Calculated properties

compound  system  theory  remark  share of the named motion in the band [%]
amorphous InGaZnO4 slab bearing 6.9 OH per square nanometer of surface  band of the rock of CH3 bonded to C (mixed with the rock of CH2 bonded to C and O; the 3rd highest in wavenumber of 3 such; 4 modes per cell) at the reacting site after the step O-H* + Si(OEt)4 → O-Si(OEt)3* + EtOH, lateral cell size 1.2 nm²  r2SCAN+rVV10  one small patch, and a learned potential made the glass; the product may have lower forms  30
pristine Ru(0001) slab  band of the skeletal bend at Ru bonded to C and 9 Ru (mixed with the skeletal bend at CH2 bonded to C and three Ru; antisymmetric Ru-C stretch of CH2 bonded to C and three Ru; one mode per cell) at the reacting site after the step ZnEt2 → ZnEt* + Et*, lateral cell size 1.0 nm²  r2SCAN+rVV10  the product may have lower forms  38
α-cristobalite SiO2(101) with 4.9 single silanols per nm²  band of the bend of CH bonded to two C and Hf (mixed with the C-C stretch of CH bonded to two C and Hf; the 4th highest in wavenumber of 6 such; 4 modes per cell) at the reacting site after the step O-H* + HfCp2Cl2 → O-Hf(C5H5)2Cl* + HCl, 1.6 nm² cell  r2SCAN+rVV10  the product may have lower forms  58
hydroxylated (-111) face of monoclinic-phase ZrO2 with bridge-bonded OH at an areal density of 4.5 nm⁻²  band of the Hf-Cl stretch of Cl bonded to Hf (mixed with the Hf-O stretch of O bonded to Hf and three Zr; one mode per cell) at the reacting site after the step O-H* + O-HfCl3* → (O)2HfCl2* + HCl (earlier: HfCl4 binds at O-H and loses Cl as HCl), lateral cell size 1.3 nm²  r2SCAN+rVV10  the product may have lower forms; less sure, as it couples to atoms that were held  52
Ge(100)-(2×1), with one OH and one H on each dimer, and every OH on the same side of the row  band of the rock of CH3 bonded to Si (mixed with the antisymmetric Si-C stretch of CH3 bonded to Si; the 3rd highest in wavenumber of 3 such; 2 modes per cell) at the reacting site after the step O-H* + SiMe3(NMe2) → O-SiMe3* + HNMe2, 1.3 nm² cell  r2SCAN+rVV10  the product may have lower forms  74
θ-TaN(0001), with a full layer of NH in the places of the next N  band of the bend of NH bonded to three Ta (mixed with the symmetric Ta-N stretch of NH bonded to three Ta; the 2nd highest in wavenumber of 3 such; 10 modes per cell), lateral cell size 0.9 nm²  r2SCAN+rVV10  an idealized termination  76
2×1-reconstructed (100) face of silicon with one hydrogen atom chemisorbed on every dimer atom  band of the rock of CH3 bonded to C (mixed with the C-C stretch of CH3 bonded to C; rock of CH3 bonded to N; the lower in wavenumber of 2 such; 3 modes per cell) at the reacting site after the step Si-H* + Hf(NEtMe)4 → Si-Hf(NEtMe)3* + HNEtMe, lateral cell size 1.2 nm²  r2SCAN+rVV10  the product may have lower forms  32
amorphous HfO2 slab bearing 6.7 OH per square nanometer of surface  band of the bend of OH bonded to two Hf (mixed with the bend of OH bonded to Hf and Mo; the 3rd highest in wavenumber of 4 such; one mode per cell) at the reacting site after the step O-H* + MoO2Cl2 → O-MoO2Cl* + HCl, lateral cell size 1.2 nm²  r2SCAN+rVV10  one small patch, and a learned potential made the glass; the product may have lower forms  54
zincblende ZnS(110) surface with one H2S adsorbed per surface Zn atom and 1/3 of the molecules dissociated to SH + H  band of the wag of SH2 bonded to Zn (mixed with the rock of SH2 bonded to Zn; the higher in wavenumber of 2 such; 2 modes per cell) at the reacting site before the step S-H* + MoO2Cl2 → S-MoO2Cl* + HCl, lateral cell size 1.2 nm²  r2SCAN+rVV10  -  69
β-Si3N4(0001) functionalized with NH2 at 6.0/nm² and NH at 6.0/nm²  band of the bend of NH bonded to two Si (mixed with the antisymmetric Si-N stretch of NH bonded to two Si; the higher in wavenumber of 2 such; 2 modes per cell) at the reacting site after the step Mo(CO)6 → Mo(CO)5* + CO, lateral cell size 1.5 nm²  r2SCAN+rVV10  the product may have lower forms  79
hydroxyl-covered (0001) face of alpha-Al2O3 with 15.3 bridged OH groups/nm²  band of the bend of OH bonded to two Al (mixed with the Si-O stretch of O bonded to two Al and Si; the 2nd highest in wavenumber of 3 such; one mode per cell) at the reacting site before the step O-SiMe3* + AlMe3 → O-AlMe2* + SiMe4 (earlier: SiMe3(NMe2) binds at O-H and loses NMe2 as HNMe2), lateral cell size 1.4 nm²  r2SCAN+rVV10  -  54
(0001)-oriented SiC (4H polytype) with one OH bonded to each uppermost silicon atom  band of the bend of OH bonded to Hf and Si (mixed with the rock of CH3 bonded to N; the lower in wavenumber of 2 such; one mode per cell) at the reacting site after the step O-H* + Hf(NMe2)4 → O-Hf(NMe2)3* + HNMe2, lateral cell size 1.0 nm²  r2SCAN+rVV10  an idealized termination; the product may have lower forms  62